HfN6TiZr4 [Pm], neutral vacancy on the zirconium sublattice (site 4 of 4), 24 atoms per supercell by r²SCAN+SOC -> N(E) within ~0.4 eV of EF 0.297 states/eV per atom
Fe5GaP [P4/mmm] by PBEsol+SOC -> N(E) within ~0.4 eV of EF 0.827 states/eV per atom, highest spin magnetic moment among all atomic sites 2.303 μ_B, maximum on-site orbital magnetic moment (absolute value) 0.064 μ_B
AlS8Ta4 [F-43m], vanadium incorporated on the tantalum sublattice, 6.25% V substitution by HSE06 hybrid DFT (remark: doubtful: the cells may differ in a second way, such as a distortion that only some of them made, so their differences needn't come from the stated change) -> N(E) within ~0.4 eV of EF 0.201 states/eV per atom
CN4Y5 [R-3m], neutral interstitial carbon, 30 atoms per supercell by HSE03 -> N(E) within ~0.4 eV of EF 0.093 states/eV per atom
Mo2V2STe7 [P3m1], Ta substituting for V (6-fold site), 1 in 6 by HSE06 hybrid DFT -> N(E) within ~0.4 eV of EF 0.265 states/eV per atom, spin polarisation near the Fermi level 12.61 %, total magnetization of the cell 6.706 μ_B, highest spin magnetic moment among all atomic sites 1.855 μ_B
MoSn5 [I4/mcm], neutral antisite tin on the molybdenum sublattice, 24 atoms per supercell by r2SCAN meta-GGA -> N(E) within ~0.4 eV of EF 0.417 states/eV per atom
Ag2Al7Y3 [C2/m], nickel incorporated on the aluminum sublattice (6-fold site), sublattice concentration 1/21 by r²SCAN+rVV10 -> N(E) within ~0.4 eV of EF 0.417 states/eV per atom
Rh3V [Pm-3m], tin incorporated on the rhodium sublattice, sublattice concentration 1/24 by DFT (PBEsol) (remark: doubtful: the average over energy may be far from the value at the Fermi level itself, and can even change the other way) -> N(E) within ~0.4 eV of EF 0.790 states/eV per atom
Hf3TiSe6Te2 [P2/m] by HSE12s -> N(E) within ~0.4 eV of EF 0.157 states/eV per atom
Sc3Co2Pd [P4/mmm], Zn substituting for Co, 1 in 8 by r²SCAN+rVV10 -> N(E) within ~0.4 eV of EF 0.441 states/eV per atom, spin polarisation near the Fermi level 23.00 %, highest spin magnetic moment among all atomic sites 1.315 μ_B
Cu3Au-type Cu3Pd, arsenic incorporated on the copper sublattice, 8.33% As substitution by r²SCAN+D3(BJ) -> N(E) within ~0.4 eV of EF 0.256 states/eV per atom
Ir7Nb5 [Pmm2] by GAM -> N(E) within ~0.4 eV of EF 0.846 states/eV per atom